Computed values

We ran r²SCAN+rVV10 on the reaction O-AlMeCl* + H2O + H2O → O-AlCl(OH)* + CH4 + H2O (co-reactant's ligand exchange; following O-H* + AlMe2Cl → O-AlMeCl* + CH4; the grafted Al is bonded to one O and one OH of the surface) on α-cristobalite SiO2(101) with 4.9 single silanols per nm² (1.63 nm² cell) (remark: not checked against measurements) and found that its co-adsorption energy of both molecules before reaction (negative if bound) is -1.76 eV, its reaction energy (from the separated reactants to the separated products) is -0.76 eV, its reaction energy (from the separated reactants to the separated products, at the best site found) is -1.62 eV, its reaction energy (from the separated reactants to the adsorbed products, before desorption) is -2.51 eV and its desorption energy of both gaseous products is 1.75 eV.